Relaxed structures from a DFT study of C on Hf's site near the interface of monoclinic HfO2(001) on amorphous SiO2

They can include metastable forms and reference structures, such as a clean host or a free molecule. Learned potentials proposed many of the starting structures, and made any amorphous part.

A periodic cell (CHf49O178Si39, charge -1, net moment 1 μB), relaxed in HSE06:
267
Lattice="11.4649 0 0 0.1224 11.5557 0 0 0 26.6217" pbc="T T T"
O 10.526 1.84 0.109
O 0.555 4.057 0.112
O 1.101 6.688 0.11
O 2.916 8.725 0.121
O 7.921 8.867 0.119
O 3.495 11.336 0.076
O 6.261 4.117 0.26
O 2.819 2.307 0.502
O 9.697 5.309 0.518
C 4.296 6.023 0.489
O 0.589 9.253 0.537
O 7.426 0.195 0.707
Hf 5.644 11.275 0.705
O 5.206 6.791 0.822
Hf 10.015 9.002 0.956
Hf 7.821 4.58 1.242
O 3.855 5.064 1.227
Hf 0.811 2.228 1.251
Hf 4.85 3.154 1.329
Hf 9.102 0.799 1.404
Hf 2.426 10.049 1.544
Hf 0.233 5.634 1.586
Hf 6.869 7.808 1.646
O 1.207 0.321 1.78
O 8.324 2.703 1.817
O 5.779 9.554 1.777
O 10.654 7.357 2.024
O 5.516 1.486 2.371
O 10.098 10.688 2.405
O 0.965 3.764 2.581
O 7.792 6.104 2.629
O 10.824 1.762 2.744
O 3.21 8.537 2.738
O 8.576 8.62 2.692
O 3.975 11.045 2.693
O 6.29 4.038 2.799
O 1.692 6.215 2.922
O 3.579 2.984 3.12
O 10.361 5.116 3.243
O 8.172 0.584 3.314
O 1.16 9.745 3.27
O 5.884 7.528 3.468
Hf 0.342 11.55 3.63
Hf 7.165 2.313 3.658
Hf 9.518 6.956 3.719
Hf 4.84 9.316 3.674
Hf 2.547 4.621 3.833
Hf 3.986 1.112 3.959
Hf 10.848 3.36 4.147
Hf 1.804 7.96 4.123
Hf 8.669 10.289 4.07
Hf 6.316 5.673 4.204
O 1.954 0.834 4.377
O 6.668 10.05 4.414
O 8.862 3.068 4.517
O 4.308 5.38 4.487
O 11.241 7.556 4.591
O 5.852 1.332 5.016
O 1.291 3.651 5.145
O 10.541 10.56 5.053
O 8.237 5.937 5.188
O 3.682 8.219 5.214
O 11.171 1.469 5.347
O 4.367 10.725 5.303
O 6.613 3.78 5.387
O 8.96 8.395 5.369
O 2.071 6.065 5.479
O 3.591 2.118 5.843
O 1.382 8.999 5.916
O 8.28 11.295 5.917
O 10.504 4.383 5.983
O 5.967 6.586 6.074
Hf 6.279 10.967 6.239
Hf 1.606 1.733 6.271
Hf 10.87 8.633 6.321
Hf 8.49 4.073 6.352
Hf 3.943 6.373 6.388
Hf 9.904 0.418 6.691
Hf 5.318 2.755 6.696
Hf 3.137 9.658 6.724
Hf 0.761 5.077 6.823
Hf 7.716 7.355 6.791
O 2.162 11.459 7.037
O 8.974 2.236 7.13
O 6.707 9.127 7.084
O 4.378 4.535 7.157
O 11.321 6.874 7.263
O 6.21 1.056 7.64
O 10.887 10.288 7.646
O 1.65 3.357 7.727
O 8.584 5.661 7.809
O 4.009 7.964 7.796
O 4.792 10.528 7.915
O 0.113 1.289 7.952
O 7.028 3.633 7.995
O 9.355 8.204 8.035
O 2.46 5.92 8.069
O 8.832 0.087 8.513
O 4.266 2.418 8.516
O 2.018 9.306 8.501
O 11.159 4.718 8.652
O 6.674 7.044 8.693
Hf 7.918 1.875 8.884
Hf 5.678 8.814 8.923
Hf 1.099 11.113 8.859
Hf 3.332 4.206 8.967
Hf 10.234 6.529 9.075
Hf 4.713 0.597 9.264
Hf 9.388 9.845 9.343
Hf 0.168 2.888 9.37
Hf 7.11 5.212 9.435
Hf 2.499 7.565 9.45
O 2.717 0.252 9.668
O 7.402 9.547 9.72
O 9.642 2.442 9.871
O 5.103 4.892 9.866
O 0.536 7.115 9.934
O 6.591 0.847 10.242
O 11.264 10.139 10.202
O 2.027 3.179 10.313
O 8.964 5.395 10.429
O 4.431 7.742 10.401
O 0.477 0.995 10.548
O 7.346 3.296 10.528
O 5.146 10.232 10.504
O 2.84 5.598 10.644
O 9.7 7.922 10.733
O 4.327 1.629 11.056
O 2.116 8.848 11.11
O 8.975 10.96 11.132
O 11.26 3.862 11.264
Hf 2.335 1.209 11.514
O 6.717 6.124 11.523
Hf 9.226 3.631 11.584
Hf 4.713 5.93 11.618
Hf 7.071 10.458 11.588
Hf 0.124 8.261 11.706
Hf 6.136 2.204 11.778
Hf 10.76 11.539 11.821
Hf 3.86 9.469 11.891
Hf 1.564 4.587 12.022
Hf 8.418 7.028 12.371
O 7.537 8.76 12.367
O 3.035 11.147 12.354
O 5.016 3.855 12.487
O 1.467 6.885 12.574
O 11.016 9.848 12.713
O 9.636 1.646 12.804
O 2.547 2.888 12.848
O 7.202 0.675 12.872
O 7.615 3.074 13.037
O 4.009 7.719 13.004
O 9.361 4.934 13.101
O 5.466 10.503 13.081
O 0.682 0.644 13.158
O 10.487 7.071 13.17
O 3.295 5.394 13.265
Si 4.004 3.105 13.535
O 4.779 1.597 13.599
Si 8.244 1.707 13.638
Si 2.723 6.883 13.582
O 0.49 4.785 13.652
Si 10.602 5.584 13.928
Si 5.031 0.048 14.223
O 1.6 9.803 14.263
O 8.059 6.925 14.358
Si 0.81 11.257 14.457
O 3.911 3.528 15.047
O 2.315 7.39 15.067
O 3.924 11.041 15.068
O 10.782 10.988 15.082
O 8.185 1.686 15.264
O 6.128 0.249 15.383
O 10.439 5.399 15.532
Si 1.618 8.779 15.529
O 8.966 9.071 15.6
O 1.504 0.386 15.706
Si 8.204 7.632 15.776
O 11.54 8.61 15.949
Si 10.361 9.734 16.028
Si 6.883 1.382 16.23
Si 2.892 11.109 16.286
O 6.749 7.855 16.422
O 5.985 2.728 16.459
Si 4.592 3.575 16.493
O 2.452 9.583 16.672
O 4.758 5.145 16.814
O 8.969 6.817 16.982
Si 10.233 5.823 17.069
O 3.493 2.952 17.488
O 10.27 10.266 17.534
O 3.396 0.307 17.556
O 0.075 6.594 17.626
O 4.541 7.711 17.631
O 7.217 0.763 17.685
Si 6.049 8.318 17.781
Si 4.147 6.161 17.923
O 6.296 9.902 17.877
O 2.562 6.016 18.073
O 10.031 4.611 18.17
Si 3.054 1.675 18.355
O 1.484 1.685 18.695
Si 7.035 11.077 18.709
Si 1.164 6.368 18.785
Si 10.071 10.552 19.095
O 6.586 7.703 19.195
O 4.866 5.704 19.292
O 8.468 10.663 19.36
O 10.734 0.352 19.461
O 3.965 1.725 19.666
Si 10.702 4.341 19.652
O 0.644 5.145 19.705
O 1.319 7.689 19.677
Si 0.383 1.44 19.861
O 5.969 11.411 19.87
O 11.016 2.807 20.003
O 10.75 9.369 19.973
Si 6.065 6.446 20.066
O 7.297 5.443 20.276
Si 0.733 8.901 20.547
O 1.827 10.105 20.469
Si 4.819 0.804 20.669
O 9.742 4.853 20.845
O 1.192 0.978 21.205
O 5.808 1.777 21.474
Si 8.288 5.041 21.488
O 5.421 6.84 21.51
O 3.816 11.549 21.536
Si 2.215 11.219 21.598
O 7.706 3.643 22.119
O 5.156 4.229 22.055
O 0.585 8.47 22.099
Si 6.217 3.038 22.37
Si 5.051 5.742 22.637
O 8.298 6.263 22.564
O 1.773 10.589 23.035
O 3.619 5.935 23.323
Si 0.811 9.313 23.47
O 6.079 2.456 23.878
O 6.095 5.843 23.853
Si 7.488 6.628 23.941
O 10.846 9.837 23.981
O 7.189 8.174 24.249
O 10.175 0.724 24.338
O 11.365 2.999 24.44
O 8.334 10.419 24.491
O 3.555 1.461 24.59
O 1.832 4.742 24.559
O 1.403 8.387 24.635
Si 3.344 5.168 24.723
O 10.806 5.506 24.766
Si 9.856 10.783 24.816
Si 4.867 2.39 24.92
O 4.255 3.885 25.014
Si 0.404 4.374 25.142
Si 11.144 1.624 25.224
O 8.275 5.944 25.158
Si 7.318 9.429 25.298
O 1.164 1.05 25.675
O 5.969 10.214 25.654
Si 9.747 6.212 25.766
O 3.751 6.205 25.924
Si 2.791 1.097 25.987
O 10.088 7.744 25.981
Si 1.494 8.182 26.259
O 5.279 1.784 26.368
O 9.995 10.781 26.43

A periodic cell (CHf49O178Si39, charge -1, net moment 1 μB), relaxed in HSE06:
267
Lattice="11.4649 0 0 0.1224 11.5557 0 0 0 26.6217" pbc="T T T"
O 1.005 6.593 0.028
O 3.076 8.348 0.017
O 10.538 1.8 0.095
O 0.524 4.019 0.093
O 7.936 8.835 0.088
O 3.48 11.255 0.08
O 6.226 4.239 0.338
O 5.19 7.477 0.348
O 2.793 2.239 0.541
O 9.645 5.303 0.496
O 0.793 9.191 0.499
O 7.508 0.23 0.612
Hf 5.725 11.448 0.724
Hf 9.992 8.98 0.961
Hf 0.812 2.211 1.25
Hf 7.835 4.465 1.275
Hf 9.159 0.774 1.422
Hf 4.75 3.267 1.448
Hf 0.18 5.582 1.585
Hf 6.684 7.965 1.554
Hf 2.413 10.069 1.61
O 1.213 0.288 1.809
O 8.33 2.639 1.834
O 3.616 4.797 1.825
O 5.89 9.749 1.899
O 10.623 7.349 1.978
O 5.529 1.434 2.389
O 7.661 6.193 2.369
O 10.117 10.647 2.388
O 0.901 3.745 2.566
O 10.82 1.722 2.742
O 3.2 8.52 2.694
O 8.54 8.639 2.658
O 3.897 11 2.768
O 6.336 3.996 2.852
O 1.55 6.255 2.907
O 10.25 5.086 3.175
O 8.154 0.525 3.29
O 3.556 2.792 3.27
O 1.156 9.739 3.263
O 5.79 7.537 3.361
Hf 2.687 4.636 3.578
Hf 7.147 2.253 3.696
Hf 9.471 6.961 3.663
Hf 4.799 9.329 3.735
Hf 0.326 11.544 3.67
Hf 3.98 1.032 4.053
Hf 6.279 5.695 4.141
Hf 1.769 7.924 4.116
Hf 8.639 10.257 4.08
Hf 10.865 3.362 4.152
O 1.933 0.761 4.435
O 8.86 3.013 4.519
O 4.324 5.356 4.533
O 11.176 7.575 4.547
O 6.645 9.985 4.481
O 10.514 10.544 5.048
O 5.866 1.293 5.061
O 1.291 3.631 5.122
O 8.186 5.926 5.064
O 3.655 8.23 5.201
O 11.141 1.46 5.342
O 6.599 3.764 5.398
O 8.923 8.378 5.355
O 4.364 10.702 5.356
O 2.063 6.111 5.452
O 3.597 2.023 5.939
O 10.484 4.415 5.932
O 1.348 8.982 5.909
O 8.266 11.29 5.92
O 5.949 6.633 6.01
Hf 1.588 1.747 6.275
Hf 8.476 4.049 6.32
Hf 10.842 8.617 6.317
Hf 6.274 10.95 6.289
Hf 3.916 6.357 6.377
Hf 9.888 0.411 6.695
Hf 5.313 2.75 6.723
Hf 3.093 9.645 6.744
Hf 0.782 5.061 6.758
Hf 7.686 7.347 6.765
O 8.966 2.236 7.136
O 6.719 9.123 7.125
O 2.128 11.441 7.054
O 4.382 4.538 7.172
O 11.307 6.855 7.226
O 10.867 10.28 7.641
O 6.203 1.045 7.672
O 1.653 3.357 7.727
O 8.557 5.66 7.743
O 3.989 7.957 7.793
O 4.78 10.513 7.939
O 0.096 1.293 7.95
O 7.023 3.621 7.998
O 9.347 8.191 8.027
O 2.443 5.91 8.054
O 8.813 0.074 8.516
O 1.99 9.293 8.51
O 4.284 2.431 8.561
O 11.139 4.698 8.602
O 6.646 7.022 8.668
Hf 7.906 1.866 8.894
Hf 5.663 8.801 8.937
Hf 1.081 11.112 8.862
Hf 3.319 4.205 8.972
Hf 10.232 6.505 9.04
Hf 4.7 0.591 9.283
Hf 9.371 9.828 9.345
Hf 0.156 2.894 9.362
Hf 7.095 5.2 9.414
Hf 2.486 7.549 9.447
O 2.702 0.248 9.675
O 7.389 9.519 9.745
O 9.634 2.431 9.874
O 5.095 4.892 9.875
O 0.519 7.1 9.92
O 11.244 10.125 10.2
O 6.582 0.836 10.261
O 2.012 3.174 10.317
O 8.952 5.367 10.374
O 4.419 7.732 10.403
O 0.461 0.987 10.548
O 7.329 3.287 10.529
O 5.135 10.223 10.518
O 2.828 5.595 10.641
O 9.684 7.902 10.737
O 4.314 1.611 11.079
O 2.102 8.834 11.108
O 8.963 10.952 11.136
O 11.245 3.881 11.247
Hf 2.317 1.205 11.521
O 6.715 6.13 11.526
Hf 9.21 3.632 11.568
Hf 4.711 5.927 11.619
Hf 7.059 10.456 11.6
Hf 0.106 8.25 11.7
Hf 6.126 2.198 11.788
Hf 10.749 11.529 11.821
Hf 3.84 9.466 11.895
Hf 1.55 4.586 12.023
Hf 8.407 7.038 12.383
O 7.532 8.769 12.4
O 3.015 11.14 12.359
O 5.007 3.854 12.492
O 1.453 6.873 12.572
O 11.017 9.838 12.712
O 9.632 1.644 12.798
O 7.196 0.673 12.883
O 2.536 2.887 12.853
O 7.612 3.073 13.036
O 3.995 7.719 13.008
O 9.342 4.95 13.075
O 5.452 10.506 13.09
O 0.675 0.648 13.158
O 10.479 7.075 13.188
O 3.283 5.392 13.267
Si 3.994 3.107 13.539
O 4.774 1.601 13.613
Si 8.244 1.707 13.636
Si 2.71 6.881 13.582
O 0.466 4.776 13.65
Si 10.58 5.579 13.926
Si 5.028 0.052 14.233
O 1.597 9.812 14.272
O 8.062 6.926 14.375
Si 0.811 11.267 14.461
O 3.902 3.533 15.052
O 2.3 7.393 15.066
O 10.779 10.999 15.078
O 3.921 11.055 15.083
O 8.19 1.687 15.263
O 6.13 0.247 15.389
O 10.396 5.364 15.529
Si 1.614 8.786 15.534
O 8.966 9.088 15.603
O 1.499 0.393 15.715
Si 8.216 7.644 15.785
O 11.537 8.625 15.963
Si 10.361 9.751 16.029
Si 6.888 1.385 16.227
Si 2.887 11.117 16.299
O 5.992 2.733 16.449
O 6.764 7.868 16.438
Si 4.601 3.58 16.489
O 2.452 9.588 16.678
O 4.776 5.151 16.805
O 8.999 6.844 16.991
Si 10.237 5.814 17.065
O 3.513 2.96 17.497
O 10.271 10.292 17.534
O 3.387 0.313 17.574
O 0.122 6.547 17.573
O 7.222 0.775 17.687
O 4.557 7.713 17.65
Si 6.062 8.33 17.795
Si 4.178 6.156 17.93
O 6.296 9.916 17.898
O 2.597 5.994 18.101
O 10.02 4.636 18.204
Si 3.068 1.689 18.369
O 1.499 1.716 18.715
Si 7.044 11.094 18.717
Si 1.181 6.363 18.764
Si 10.079 10.577 19.093
O 6.616 7.715 19.201
O 4.922 5.693 19.284
O 8.478 10.683 19.368
O 10.743 0.377 19.459
O 1.322 7.716 19.613
O 3.983 1.741 19.679
Si 10.702 4.365 19.681
O 0.64 5.179 19.721
Si 0.391 1.463 19.871
O 5.991 11.44 19.887
O 11.027 2.83 20.023
O 10.761 9.393 19.97
Si 6.097 6.459 20.071
O 7.334 5.471 20.316
O 1.843 10.117 20.45
Si 0.751 8.911 20.511
Si 4.833 0.822 20.687
O 9.757 4.862 20.896
O 1.197 0.981 21.213
O 5.806 1.781 21.528
Si 8.303 5.05 21.538
O 5.43 6.865 21.5
O 3.825 11.554 21.538
Si 2.227 11.223 21.586
O 5.165 4.252 22.033
O 0.625 8.448 22.059
O 7.705 3.654 22.159
Si 6.207 3.061 22.402
Si 5.035 5.761 22.615
O 8.305 6.26 22.634
O 1.791 10.572 23.02
O 3.588 5.944 23.257
Si 0.838 9.289 23.428
O 6.036 2.539 23.925
O 6.056 5.876 23.854
O 10.868 9.781 23.949
Si 7.441 6.673 23.962
O 7.131 8.228 24.218
O 10.215 0.679 24.324
O 11.402 2.962 24.425
O 1.785 4.808 24.534
O 8.366 10.415 24.496
O 3.555 1.477 24.634
O 1.46 8.362 24.593
Si 3.3 5.262 24.705
O 10.709 5.433 24.739
Si 9.901 10.739 24.801
Si 4.82 2.474 24.97
O 4.179 3.955 25.052
Si 0.382 4.363 25.125
Si 11.172 1.59 25.212
O 8.191 6.071 25.252
Si 7.308 9.462 25.284
O 1.172 0.988 25.673
O 5.994 10.271 25.699
Si 9.725 6.215 25.755
O 3.599 6.296 25.895
Si 2.792 1.049 26.011
O 10.13 7.742 25.96
C 4.113 7.503 26.217
Si 1.475 8.036 26.186
O 5.258 1.862 26.409
O 10.086 10.707 26.41

A periodic cell (CHf49O178Si39, charge -2), relaxed in HSE06:
267
Lattice="11.4649 0 0 0.1224 11.5557 0 0 0 26.6217" pbc="T T T"
O 0.48 4.07 0.042
O 10.469 1.792 0.12
O 1.149 6.745 0.15
O 3.078 8.727 0.1
O 3.473 11.404 0.051
O 6.281 4.135 0.329
O 2.8 2.381 0.515
O 9.591 5.333 0.461
O 7.406 0.258 0.621
Hf 5.646 11.361 0.591
O 0.676 9.489 0.702
Hf 10.354 9.04 1.009
O 5.269 6.728 1.1
Hf 0.774 2.231 1.236
Hf 7.864 4.458 1.309
Hf 9.09 0.742 1.411
Hf 4.82 3.15 1.395
Hf 0.237 5.656 1.538
Hf 2.417 10.015 1.491
Hf 6.853 8.027 1.671
O 1.248 0.383 1.823
O 3.946 5.093 1.775
O 5.788 9.704 1.798
O 8.356 2.64 1.853
C 4.93 5.945 2.026
O 10.669 7.325 2.055
O 5.499 1.474 2.348
O 7.74 6.185 2.432
O 10.127 10.704 2.449
O 0.949 3.794 2.529
O 10.816 1.776 2.748
O 3.211 8.516 2.747
O 8.578 8.668 2.695
O 3.903 11.052 2.762
O 6.366 3.954 2.851
O 1.625 6.228 2.937
O 3.536 2.907 3.16
O 10.265 5.078 3.171
O 8.132 0.538 3.29
O 1.182 9.767 3.337
Hf 0.229 0.006 3.641
O 6.004 7.742 3.581
Hf 7.155 2.266 3.719
Hf 9.459 6.942 3.69
Hf 4.782 9.379 3.727
Hf 2.558 4.628 3.768
Hf 3.947 1.09 3.992
Hf 6.171 5.75 4.048
Hf 10.834 3.377 4.127
Hf 1.77 7.966 4.13
Hf 8.653 10.286 4.099
O 1.936 0.829 4.44
O 6.636 10.142 4.437
O 8.857 3.022 4.538
O 4.258 5.325 4.585
O 11.178 7.564 4.593
O 5.816 1.321 5.041
O 1.274 3.659 5.114
O 8.184 5.934 5.1
O 10.522 10.569 5.084
O 3.645 8.239 5.232
O 11.148 1.485 5.361
O 6.591 3.753 5.406
O 8.908 8.406 5.371
O 4.333 10.735 5.362
O 2.04 6.084 5.482
O 3.568 2.123 5.89
O 10.476 4.426 5.945
O 8.264 11.33 5.941
O 5.916 6.607 6.041
O 1.345 8.981 5.953
Hf 1.582 1.752 6.284
Hf 8.446 4.094 6.315
Hf 10.826 8.643 6.321
Hf 6.261 10.988 6.263
Hf 3.911 6.376 6.406
Hf 9.89 0.442 6.7
Hf 5.294 2.778 6.708
Hf 7.651 7.349 6.737
Hf 3.093 9.663 6.747
Hf 0.733 5.091 6.795
O 8.959 2.269 7.149
O 6.68 9.137 7.095
O 2.123 11.467 7.064
O 4.37 4.558 7.209
O 11.295 6.882 7.267
O 6.188 1.081 7.664
O 1.621 3.385 7.73
O 10.86 10.304 7.667
O 8.545 5.686 7.771
O 3.975 7.98 7.819
O 4.768 10.54 7.945
O 0.088 1.31 7.972
O 7.004 3.653 8.008
O 9.328 8.219 8.035
O 2.429 5.934 8.084
O 8.807 0.104 8.53
O 4.239 2.432 8.546
O 1.988 9.319 8.533
O 11.112 4.723 8.636
O 6.629 7.044 8.679
Hf 7.895 1.894 8.884
Hf 5.656 8.823 8.926
Hf 1.067 11.126 8.872
Hf 3.304 4.218 8.98
Hf 10.205 6.542 9.055
Hf 4.691 0.611 9.276
Hf 9.366 9.855 9.34
Hf 0.138 2.911 9.37
Hf 7.076 5.223 9.419
Hf 2.474 7.572 9.457
O 2.693 0.26 9.685
O 7.381 9.55 9.733
O 9.619 2.451 9.89
O 5.078 4.898 9.894
O 0.506 7.121 9.941
O 11.237 10.138 10.22
O 6.569 0.854 10.26
O 1.992 3.186 10.322
O 8.927 5.404 10.415
O 4.406 7.748 10.419
O 7.317 3.307 10.536
O 5.127 10.237 10.523
O 0.448 1 10.563
O 2.813 5.607 10.662
O 9.672 7.927 10.743
O 4.302 1.641 11.075
O 2.092 8.853 11.13
O 8.954 10.966 11.147
O 11.231 3.895 11.264
Hf 2.309 1.212 11.518
O 6.693 6.141 11.54
Hf 9.196 3.648 11.576
Hf 4.694 5.941 11.632
Hf 7.05 10.464 11.594
Hf 0.102 8.268 11.71
Hf 6.114 2.213 11.785
Hf 10.737 11.539 11.833
Hf 3.837 9.475 11.9
Hf 1.539 4.595 12.027
Hf 8.403 7.04 12.358
O 7.521 8.77 12.386
O 3.018 11.156 12.37
O 4.995 3.86 12.52
O 1.446 6.896 12.596
O 11.003 9.852 12.734
O 9.62 1.65 12.816
O 2.519 2.892 12.848
O 7.18 0.683 12.887
O 7.597 3.083 13.042
O 3.99 7.73 13.023
O 9.341 4.942 13.101
O 5.45 10.501 13.098
O 0.663 0.655 13.174
O 10.473 7.076 13.175
O 3.274 5.401 13.29
Si 3.972 3.095 13.542
O 4.759 1.594 13.604
Si 8.226 1.717 13.642
Si 2.706 6.892 13.598
O 0.469 4.787 13.662
Si 10.581 5.59 13.93
Si 5.015 0.053 14.23
O 1.592 9.822 14.286
O 8.073 6.923 14.358
Si 0.801 11.274 14.474
O 3.831 3.46 15.068
O 2.31 7.407 15.088
O 10.777 11 15.109
O 3.912 11.05 15.085
O 8.167 1.7 15.271
O 6.108 0.262 15.395
O 10.423 5.399 15.539
Si 1.616 8.797 15.548
O 8.968 9.076 15.612
O 1.495 0.407 15.723
Si 8.213 7.632 15.77
O 11.539 8.619 15.97
Si 10.36 9.741 16.045
Si 6.862 1.401 16.232
Si 2.885 11.134 16.304
O 5.968 2.755 16.446
O 6.746 7.85 16.39
Si 4.563 3.586 16.482
O 4.696 5.178 16.708
O 2.442 9.609 16.696
O 8.97 6.825 16.99
Si 10.232 5.824 17.077
O 3.406 0.339 17.564
O 3.521 2.99 17.553
O 0.082 6.589 17.628
O 4.552 7.729 17.624
O 10.268 10.264 17.555
O 7.19 0.786 17.693
Si 6.07 8.314 17.759
Si 4.154 6.171 17.873
O 6.335 9.895 17.862
O 2.575 6.051 18.096
O 10.036 4.615 18.185
Si 3.088 1.694 18.398
O 1.52 1.699 18.745
Si 7.038 11.082 18.705
Si 1.165 6.378 18.796
O 6.634 7.669 19.145
Si 10.076 10.564 19.113
O 4.944 5.641 19.172
O 8.473 10.701 19.369
O 10.759 0.356 19.466
O 4.009 1.721 19.705
Si 10.716 4.342 19.665
O 0.661 5.14 19.703
O 1.286 7.695 19.697
Si 0.402 1.442 19.893
O 5.954 11.369 19.862
O 11.027 2.806 20.018
Si 6.112 6.391 19.986
O 10.732 9.381 20.005
O 7.344 5.391 20.215
O 1.813 10.102 20.493
Si 0.713 8.903 20.584
Si 4.837 0.764 20.7
O 9.768 4.856 20.866
O 1.196 0.969 21.241
O 5.416 6.783 21.398
O 5.864 1.665 21.544
Si 8.291 5.005 21.471
O 3.816 11.52 21.548
Si 2.214 11.202 21.631
O 5.224 4.162 21.862
O 7.743 3.588 22.093
O 0.57 8.475 22.131
Si 6.242 3.002 22.345
Si 4.996 5.648 22.478
O 8.226 6.228 22.536
O 3.486 5.698 22.972
O 1.794 10.57 23.067
Si 0.894 9.252 23.533
O 5.975 5.805 23.748
O 6.013 2.589 23.891
Si 7.344 6.647 23.857
O 6.961 8.202 24.017
O 10.956 9.735 24.15
O 10.172 0.608 24.359
O 11.12 2.993 24.436
O 1.666 4.609 24.353
O 8.366 10.258 24.428
Si 3.145 5.211 24.493
O 3.497 1.585 24.582
O 1.625 8.285 24.559
O 10.713 5.566 24.754
Si 4.782 2.555 24.92
Si 9.852 10.666 24.855
O 4.149 4.042 25.015
Si 0.266 4.363 25.072
O 8.153 6.107 25.134
Si 7.172 9.389 25.141
Si 11.063 1.604 25.227
O 3.29 6.478 25.428
O 5.936 10.354 25.5
O 1.132 1.155 25.683
Si 9.645 6.287 25.747
Si 2.244 7.624 25.946
Si 2.768 1.181 25.988
O 10.005 7.796 26.057
O 5.22 1.886 26.342
O 7.559 8.644 26.54
O 9.87 10.729 26.47
